Calculated properties

dissociation of adsorbed HN(CH3)2 into adsorbed N(CH3)2 and H on Mo(110)
functional: RPBE//rev-vdW-DF2
activation energy from the adsorbed reactant: 1.05 eV
Ea,app (from the gas-phase reactant): 0.57 eV

dissociation of adsorbed CH3O into adsorbed HCHO and H on Ir(111)
functional: rev-vdW-DF2
remark: this method missed its lab check
activation energy from the adsorbed reactant: 0.30 eV

decomposition of P2* to 2 P* on Si-terminated CoSi2(111)
functional: RPBE//rev-vdW-DF2
remark: the saddle has no imaginary mode on a rigid slab
activation energy from the adsorbed reactant: 0.39 eV

reaction Rh(acac)* → Rh(CH3C(O)CC(CH3)O)* + H* on Al/Rh-terminated RhAl(110), acac: acetylacetonate
functional: rev-vdW-DF2
remark: this method missed its lab check
activation energy from the adsorbed reactant: 0.67 eV